First-principles data

According to rSCAN, Ga3As2N (space group #36) (remark: doubtful: it includes the strain energy of another functional's geometry) has an energy of mixing ΔE_mix (reference states: GaN and GaAs, both in space group P63mc) of 132.3 meV/atom.